First-principles data

We ran r2SCAN meta-GGA on the (100) surface of NiSrO3 (Pm-3m) and found that its E_surf is 0.99 J m⁻².
We ran OFR2 on PdMn (P4/mmm) and found that its formation energy per atom is -0.36 eV atom⁻¹.
We ran r2SCAN+rVV10 on GdIBr2 (C2/m) and found that its E_exfol is 10.2 meV/Å².
When sarcopside-type Ni3P2O8 is calculated with r2SCAN+U (remark: the magnetic order is undecided), the largest site-resolved magnetic moment is 1.72 Bohr magnetons, the magnetic polarization J is 0.17 T and the energy gain of the FM state over the most stable alternative spin configuration is -5 meV per magnetic atom.
We ran r2SCAN meta-GGA on the (101) surface of SrZnAsF (P4/nmm) and found that its E_surf is 0.69 J m⁻².
When the (012) surface of Au3Sb (Pmmn) is calculated with r2SCAN meta-GGA, the work function φ is 4.78 eV.
When the (11-21) surface of SrNi2Ir3 (P6/mmm) (no spin) is calculated with r2SCAN meta-GGA, the work function φ is 4.18 eV.
When Zr8F (P-3m1) (no spin) is calculated with r2SCAN meta-GGA, the cell volume per atom is 21.5 Å3/atom.
We ran r2SCAN+U on the (100) surface of alpha-CuI2O6 and found that its E_surf is 0.44 J m⁻².
We ran r2SCAN meta-GGA on OsNb2B2 (P4/mnc) and found that its formation energy per atom is -0.68 eV atom⁻¹.
We ran r2SCAN+rVV10 on Hf3Te4 (P63/m) and found that its elongation of the Wulff shape is 1.16, its flatness of the crystal's equilibrium form is 1, its fractional area of the dominant set of symmetry-equivalent faces on the Wulff polyhedron is 53 %, its Wulff-averaged surface energy is 0.761 J m⁻², its 5 nm particle formation energy is -0.702 eV atom⁻¹ and its sphericity (Wulff construction) is 0.95.
We ran r2SCAN meta-GGA on MnNbSi (P-62m) and found that its formation energy per atom is -0.60 eV atom⁻¹.
When the (100) surface of AlSr3Ge2 (C2/m) is calculated with r2SCAN meta-GGA, the E_surf is 0.44 J m⁻².
When Y2Cu2In (P4/mbm) is calculated with r2SCAN meta-GGA, the lowest antisite pair formation energy is 1.36 eV.
We ran an optimally tuned hybrid with spin-orbit coupling on GeSiS4 (I-4) and found that its computed energy band gap is 4.29 eV.
We ran r2SCAN meta-GGA on WMg3O6 (R-3) and found that its computed minimum direct band gap is 3.84 eV.
When Pt2Ge (I4/mmm) is calculated with RPA on RPBE's orbitals, for r2SCAN's lowest face, the γ_RPA is 1.44 J m⁻².
When Ta2Nb3Mo2 (R-3m) is calculated with r2SCAN meta-GGA, the cell volume per atom is 17.2 Å3/atom.
When Ir2Mn (Immm) is calculated with r2SCAN meta-GGA, the magnetization M is 0.00 μB per atom.
When Ag3PTe4 (P21) (NM calculation) is calculated with r2SCAN+rVV10, the formation energy per atom is 0.03 eV atom⁻¹.
We ran RPBE on the (110) surface of InZn4Sm5 (P4/mmm) and found that its RPBE ΔE_ads(*N) is -0.82 eV.
We ran r2SCAN meta-GGA on Mo3Nd2O12 (Pbcn) and found that its cell volume per atom is 22.9 Å3/atom.
We ran r2SCANh on PbHf7C16N32 (C2) and found that its magnetization M is 0.00 μB per atom.
When Mo10Na6O33 (P-1) is calculated with r2SCAN meta-GGA, the theoretical density is 4.00 g/cc, the E_hull (compound itself excluded from the hull) is 17 meV/atom and the cohesive energy (E_coh) is 5.34 eV atom⁻¹.
When GaGeO3 (R-3) is calculated with HSE06 hybrid DFT, the computed minimum direct band gap is 1.41 eV.
When MgWN2 (P63/mmc) is calculated with HSE06 hybrid DFT, the computed energy band gap is 1.59 eV.
When the (01-15) surface of Ti2ScN2 (R-3m) is calculated with RPBE, the RPBE ΔE_ads(*N) is -2.50 eV.
When the (111) surface of Zn16CaBa7O24 (Fmmm) is calculated with r2SCAN meta-GGA, the E_surf is 0.89 J m⁻².
We ran r2SCAN meta-GGA on Al3Ni2Ce (P6/mmm) and found that its largest site-resolved magnetic moment is 0.58 Bohr magnetons, its magnetic polarization J is 0.00 T, its spin polarization ratio at the Fermi energy (absolute value) is 0.00 % and its energy gain of the FM state over the most stable alternative spin configuration is -15 meV per magnetic atom.
When the (21-30) surface of V2Cu3Sb4 (P63/mmc) is calculated with r2SCAN meta-GGA, the E_surf is 0.90 J m⁻².
When ReCd15Hg8Se16S8 (P1) is calculated with r2SCAN meta-GGA, the theoretical density is 6.21 g/cc, the E_hull (compound itself excluded from the hull) is 104 meV/atom, the cohesive energy (E_coh) is 2.41 eV atom⁻¹ and the electronic DOS g(E_F) is 0.07 per eV per atom.
We ran HSE06 hybrid DFT on Cu2ZnSnS4 (Pc) and found that its computed energy band gap is 1.37 eV.